{"compound": "InGaZnO4 (amorphous, quench rate = 3 K/ps)", "system": "Ga atom (with a share of the trapped electrons; neighbours O at 1.86, 1.89 and 2.14 Å; nearest metal Zn at 2.49 Å; 1.63 Å from the defect) at an O vacancy (charge 0; the missing O was bonded to 1 In, 1 Ga and 2 Zn; nearest metals Ga at 1.6 Å, Zn at 1.9 Å, Zn at 2.5 Å, In at 2.5 Å and Ga at 3.5 Å)", "method": "HSE06 ΔSCF on r2SCAN geometries", "remark": "not checked against measurements; a learned potential made the glass", "Ga 2p core-level shift (CLS) from the mean Ga binding energy in the pristine film [eV]": -0.99}